Simulation summary

[r²SCAN+rVV10] clean W(110), reaction BuCCH → C6H9* + H* (by C-H scission; BuCCH = 1-hexyne), 1.13 nm² supercell: Bader charge on the reacting W atom in the transition state = 0.46 e, Bader charge on the reacting C atom in the transition state = -0.89 e, Bader charge on the reacting H atom in the transition state = -0.13 e